DFT (PBE) gives the point defect O_N (site 3 of 3) in ordered Hf₀.₂Zr₀.₈N in R-3m, No. 166 (20% O doping) a lattice constant a of 3.238 Å, a lattice constant c of 39.88 Å, a mean distance from the doped site to its 6 nearest neighbours of 2.351 Å and a change in volume per atom of 0.185 %.
DFT-LDA predicts that the point defect Csᵢ[0] in Cs₃BiSbBr₉ in P3m1, No. 156 (28-atom host supercell) (remark: doubtful: the moment doesn't fit the electron count, so bands are partly filled on this k-mesh) has a net spin moment of the cell of 0.743 μB and a largest spin moment on one atom of 0.085 μB.